Formula, System, Theory, Remark, Result
"amorphous Si₄₀C₄₄H₆₀ (SiC:H, [H] = 42 at.%)", "reaction Si-Si + HCl → Si-Cl + H-Si of one molecule with one Si-Si bond, at one 2.39 Å bond picked as typical, with the attacked Si bonded to 1 H, 2 C and 1 Si, and the leaving Si to 2 C and 2 Si at angles of 95°, 115° and 130° to the bond", rev-vdW-DF2 on r2SCAN+rVV10 geometries, "barely checked against measurements; the glass is a bond-switching model; probably about 0.2 eV too low, to judge by coupled cluster on molecules; the highest of 2 saddles", transition-state energy relative to the gas-phase molecule and pristine glass 2.25 eV; ΔE‡ relative to the molecule's lowest minimum beside the bond 1.83 eV
Ti(N(CH3)2)Cp adsorbed on N/Ti-terminated TiN(100), -, rev-vdW-DF2, -, q_Bader(ads) 0.04 e; work function change upon adsorption at one adsorbate per 1.07 nm² -0.02 eV; highest harmonic wavenumber of the adsorbate 3150 cm⁻¹